crystal  space group  system  method  remark  result
hafnium zirconate  #7  pair made of an O monovacancy and Sc substituting for Hf, O position, neighbour shell 2 Hf + 1 Zr averaging 2.11 Å, spin moment 1 μB at q = 0, 0 μB at q = -1, metastable at q = -1  HSE06 + one-dimensional multiphonon theory  depends on where the coupling is taken; such values missed their lab check badly, and real capture can be far faster  direct multiphonon capture cross-section at 300 K (electron capture at charge 0) 9.9e-15 cm²; direct multiphonon capture cross-section at 150 K (electron capture at charge 0) 1.2e-14 cm²; direct multiphonon capture cross-section at 450 K (electron capture at charge 0) 9.3e-15 cm²; direct multiphonon capture coefficient at 300 K (electron capture at charge 0) 8.6e-08 cm³/s; activation energy of the capture cross-section near 300 K (electron capture at charge 0) 0.00 eV
rhombohedral LaAlO3  R-3c  Co on Al's site, net spin 0 μB at charge 0 and 1 μB at charge -1, in a metastable form at charge -1  HISS + one-dimensional multiphonon theory with HSE06 coupling  a lower electronic state was found; a real capture probably passes through an excited state; from an extrapolated curve; such values missed their lab check badly, and real capture can be far faster  direct multiphonon capture cross-section at 300 K (electron capture at charge 0) 1.3e-18 cm²